DFT results

* gaseous AsClBr, name: bromochloroarsenic: binary-encounter-Bethe (BEB) theory on Hartree-Fock orbitals with an ωB97M-V threshold (remark: not checked against measurements) k$_{iz}$ (Maxwellian, T$_e$ = 2 eV) 3.7e-16 m³/s, k$_{iz}$ (Maxwellian, T$_e$ = 3 eV) 2.8e-15 m³/s, k$_{iz}$ (Maxwellian, T$_e$ = 5 eV) 1.7e-14 m³/s, k$_{iz}$ (Maxwellian, T$_e$ = 10 eV) 8.4e-14 m³/s
* N on O's site in amorphous InGaZnO4 of low density (5.24 g/cm³), at an O site originally bonded to Ga at 1.86 Å, Ga at 1.88 Å, Zn at 2.04 Å: HISS (remark: a learned potential made the glass; not checked against measurements, and a related check on crystals missed; one site in one model) energy change on filling the oxygen vacancy from ½N$_2$ (charge 0 before and -1 after, Fermi level at the conduction band edge, negative if favourable) -0.81 eV, energy change on filling the oxygen vacancy from ½N$_2$ (charge +2 before and -1 after, Fermi level at the conduction band edge, negative if favourable) -1.02 eV
* 4H-SiC (P63mc) with N on 1.56% of the C sites (7.6×10²⁰ cm⁻³), periodic array of neutral dopants, site beside 4 Si (quasi-cubic), at the undoped r2SCAN lattice, site symmetry 3m, no spin-orbit coupling: r2SCAN (remark: not checked against measurements; another form is close in energy, and other methods may prefer it) Fermi velocity relative to that of the undoped band, corrected for supercell zone folding 1, spectral weight of the unfolded band at the Fermi surface 96 %, N-derived fraction of the band at the Fermi level E$_F$ 3.7 %, host band weight on the substitution site before doping (at the Fermi surface) 0.7 %
* insertion reaction SiH$_2$Cl$_2$ + SiH$_2$ → SiH$_3$SiHCl$_2$ in the gas phase: ωB97X-D3(BJ) distance between the Si and H atoms of the reacting bond in the first reactant 1.47 Å, MBO(Si–H) for the reacting bond in the first reactant 0.94, Hirshfeld charge q_Si in reactant 1 0.35 e
* wurtzite GaN containing 8.33 at.% boron relative to total cations, (0001) film at -1% biaxial strain, one quasi-random Ga44B4N48 cell: LDA (remark: not checked against measurements) piezoelectrically stiffened longitudinal sound velocity along the c axis 8.43 km s⁻¹
* In-Zn-O in the amorphous phase (In:Zn at. ratio 1:1), O atom (bonded to 3 In and 1 Zn; 3.70 Å from the defect) at interstitial H (charge +1; as a hydroxyl; nearest metals In at 2.6 Å, In at 2.6 Å, In at 2.7 Å, In at 2.8 Å and In at 2.8 Å): r2SCAN (remark: such values missed their lab check; a learned potential made the glass; includes a lasting rearrangement of the glass) oxygen-17 quadrupolar coupling C_Q 1.66 MHz, asymmetry η$_Q$ of the quadrupole coupling tensor 0.61
* P in place of one Ni atom 4.3 Å below the Al-terminated NiAl(100) surface: rev-vdW-DF2 (remark: this method missed its lab check on pure metals; the clean slab may be magnetic) substitutional formation energy E$_f$ (μ_P from gaseous PH$_3$ minus 3/2 H$_2$, μ_Ni from ferromagnetic solid Ni) 1.95 eV
* an isolated pair of neutral Y and Au atoms, lowest electronic state found: scalar-relativistic r²SCAN energy gap between the two lowest electronic configurations found at 0.35 Å 0.12 eV, energy gap between the two lowest electronic configurations found at 0.4 Å 0.32 eV, energy gap between the two lowest electronic configurations found at 0.45 Å 0.77 eV, energy gap between the two lowest electronic configurations found at 0.5 Å 0.04 eV, energy gap between the two lowest electronic configurations found at 0.6 Å 0.28 eV, energy gap between the two lowest electronic configurations found at 0.7 Å 0.35 eV
* the gas-phase ligand exchange WF6 + Al(CH3)2Cl → WClF5 + Al(CH3)2F: PW6B95-D3(BJ)//ωB97X-D3(BJ) (remark: not checked against measurements) H(products) − H(reactants) at 298 K 11.0 kJ mol⁻¹
* HfZrO$_4$ [Pc], zirconium-site aluminum (AlZr), polar orthorhombic phase, Hf and Zr in alternate (001) planes, charge 0, spin 1/2, about C1 symmetry, nucleus: Zr with 7 O at 2.00 to 2.47 Å, 2.47 Å from the atom with the most spin: HSE06 (remark: a lower, rearranged state exists; the isotropic part lacks core polarization) axial hyperfine parameter b of ⁹¹Zr (defined by A∥ = a + 2b) -0.20 MHz
* bare Ru(0001) following oxygen adsorption, 5.3 × 10¹⁴ cm⁻² O added, reaction 1/2 O2(g) → O(surface), 0.76 nm² cell: r²SCAN+rVV10 (remark: this method missed its lab check) coverage-averaged reaction energy, 0 → this coverage -3.10 eV, mean energy of reaction for raising the coverage from 4.0 per nm² to this value -2.55 eV
* alpha-quartz SiO$_2$, complex of silicon-site magnesium and silicon-site boron (MgSi–BSi), charge -2, spin 1/2, about C1 symmetry, nucleus: Si with 4 O at 1.59 to 1.64 Å, 3.73 Å from the atom with the most spin: PBEsol on HSE06 geometries (remark: the isotropic part lacks core polarization) isotropic hyperfine constant a(²⁹Si) 0.49 MHz, axial component b of the ²⁹Si hyperfine tensor (A∥ = a + 2b) -0.28 MHz
* a-Si$_3$N$_4$ surface bearing 4.3 NH$_2$ groups and 4.3 NH groups per nm², bis(cyclopentadienyl)cobalt adsorbed, 1.16 nm² cell: r²SCAN+rVV10 (remark: one patch of a glass that a learned potential made; the slab has a lower form) change in the cell's dipole moment on adsorption (positive if its positive end points outward) 0.06 e Å, ZPVE contribution to the adsorption energy 0.04 eV, harmonic ΔS of adsorption at 250 °C and 1 bar -170 J/(mol K)
* amorphous Al2O3 with 7.2 OH per nm², reaction [C4H10O3P]* + Mo(PhEt)2 → [C4H10O3P]Mo(PhEt)* + PhEt (Mo(PhEt)2 = bis(ethylbenzene)molybdenum) at a full inhibitor layer of butylphosphonic acid (bound by BuPO3H2 + OH* → PC4H10O3* + H2O; 5.4 per nm²), 1.11 nm² cell, gas at 10 Pa: transition-state theory on HSE06-D3(BJ)//r²SCAN+rVV10 (remark: not checked against measurements; crowded by its periodic images; from a constrained structure, not a true saddle; its electronic state is in doubt; one patch of a glass that a learned potential made; the constraint may raise the top; the reference layer relaxed to a lower form; the separated products may be too high; the slab has a lower form; with estimated vibrations) log10(net TOF / s⁻¹) at 150 °C, without competing reactions -42.0, log10(net TOF / s⁻¹) at 250 °C, without competing reactions -34.4, log10(net TOF / s⁻¹) at 350 °C, without competing reactions -29.3
* the aqueous cleavage of the B-O bond of B(OH)2-OSi(OH)3 (a cluster model of borosilicate glass) by OH⁻ with N(CH3)4⁺, 3 further explicit waters, etchant at 1 mol/L, its parts already together, associative path: ωB97M-V/C-PCM//B3LYP-D4 (remark: this method missed its lab check; the change with temperature is unreliable) log10 of the per-bond transition state theory rate in s⁻¹ at 80 °C with 1 M preformed etchant complex 6.0
* dissociative electron attachment to gas-phase CH3CHFCH3 yielding CH3CFCH3⁻ + H, parent molecule: 2-fluoropropane: ωB97M-V//ωB97X-D3(BJ) (remark: not checked against measurements) minimum energy thermochemically required for the reaction at 0 K 3.96 eV